With r2SCAN, we obtain for CsUNbO6 in P21/c a bulk modulus B of 34 GPa.
With G₀W₀@r2SCAN, we obtain for cubic Ba1 Bi3 in Pm-3m a G0W0/r2SCAN relative band narrowing at E$_F$ of 2 %, an occupied bandwidth from G₀W₀ on top of r²SCAN of 4.73 eV and a quasiparticle renormalization factor Z at E$_F$ from G₀W₀ on top of r²SCAN of 0.753.
Calculations on Cu2ZnSiSe2S2 in P1 (temperature: 300) with r2SCAN yield a LTC in the direction of easiest heat flow at 300 K from the phonon Boltzmann equation at the r2SCAN level of 5.29 W/(m·K), a lattice contribution to the thermal conductivity at 300 K (directional average, single isotope per element, r2SCAN + BTE) of 5.06 W/(m·K), a fractional four-phonon contribution to the inverse lifetime of heat-carrying phonons at 300 K from Boltzmann transport theory at the r2SCAN level of 10.7 %, a mean free path above which phonons carry half of the heat at 300 K (Boltzmann transport, r²SCAN) of 127.0 nm, a lattice thermal conductivity along the a axis at 300 K from the Boltzmann transport equation with r2SCAN of 5.04 W/(m·K) and a b-axis lattice thermal conductivity at 300 K from the Boltzmann transport equation with r2SCAN of 4.89 W/(m·K).
Calculations on BiBO3 in P21/c with HSE06 yield a calculated energy gap of 4.4 eV.
With r2SCAN, we obtain for a (10-10)-oriented surface of trigonal O1 Sc6 Zr2 in P-3m1 a work function φ of 3.5 eV.
Calculations on Sc5SiTe5 in C2/m with r2SCAN+rVV10 yield a ΔH$_f$ of -1.3 eV per atom.
With r2SCAN+U+rVV10, we obtain for triclinic Fe4 Li8 O11 in P1 a shear modulus μ of 63 GPa and a Young modulus of 157 GPa.
Calculations on monoclinic Ag10 La1 Zn2 in C2/m with r2SCAN yield a ΔH$_f$ of -0.1 eV per atom.
With r2SCAN, we obtain for RbW2O6 in R3m a volume per atom of 15 Å³/atom.
With r2SCAN+rVV10, we obtain for cubic Sb1 Sc3 Te3 in I4$_1$32 a mass density of 5.34 g/cm^3, an energy above the convex hull of competing phases of 8 meV/atom, an energy of cohesion of 4.62 eV per atom and a N(E$_F$) of 0.06 per eV per atom.
Calculations on hexagonal lithium borocarbide in P6$_3$/mmc with the Bethe-Salpeter equation for an X-ray absorption spectrum (on r2SCAN's bands) yield a BSE absorption cross-section at the first C K-edge peak of 1.50 Mb.
Calculations on AgIn3P2Te2 in P-4m2 with HSE06 yield a calculated smallest direct band-gap energy E$_g$,dir of 0.73 eV and a calculated electronic band gap E$_g$ with SOC included of 0.57 eV.
Calculations on tetragonal Cd2 Ge1 Se4 in I-42m with HSE06 yield a calculated energy gap of 2.3 eV.
Calculations on orthorhombic In1 N2 Y1 in Pmma with PBEsol, with HSE06's band energies yield a percentage of n-type resistivity due to acoustic-phonon scattering, rounded to the nearest 5% of 0.00 %, an electron transport relaxation time τ$_e$ of 50 fs, an electron mobility μ$_e$ along the most favorable axis, from full electron–phonon matrix elements of 480 cm2/V·s, an n-type Seebeck coefficient magnitude predicted by that model for 10¹⁸ carriers/cm³ of 260 μV K⁻¹, a HSE06 electron DOS effective mass of 0.22 m_0 and a weighted electron mobility μ(m*$_{DOS}$/m$_e$)^(3/2) of 41 cm2/V·s.
Calculations on tetragonal Hf4 Mg1 N5 in I4/m with symmetry alone (an inversion centre) yield an average band spin splitting at the Fermi energy calculated with r2SCAN of 0.000 meV.
Calculations on tetragonal Al2 Mn1 Rh1 in P4/mmm with r2SCAN yield a shear modulus μ of 95 GPa and a Young modulus of 229 GPa.